Computed values

formula; symmetry; case; method; remark; result
MgGeSbAs; I212121; (1,1) superlattice; r²SCAN; -; average electron effective mass 0.08 m_e
SnPbO2; Pm; (1,1) superlattice; TASK; -; average electron effective mass 0.35 m_e
HfSb2; P4/nmm; -; PET-MAD-S 1.6 (machine-learned potential); -; "isotropic shear modulus μ (Hill approximation) 40.41 GPa; polycrystalline Young's modulus (Hill) 105.4 GPa; C11 126.8 GPa; C12 90.30 GPa; C13 50.72 GPa; C33 172.8 GPa"
ZrSnSe2S2; C2; (1,1) superlattice; GGA-PBEsol; doubtful; static dielectric constant 11.6